{"compound": "Tb2MgNi9Ga3B3", "space_group": "R-3m", "system": "carbon in an interstitial position (C_i)", "method": "r2SCAN", "remark": "4f moments left out", "change in the cell's net magnetic moment due to a single carbon interstitial [μB]": 0.00}
{"compound": "TbNi3GaB", "space_group": "P6/mmm", "system": "carbon in an interstitial position (C_i)", "method": "r2SCAN", "remark": "4f moments left out", "change in the cell's net magnetic moment due to a single carbon interstitial [μB]": 0.00}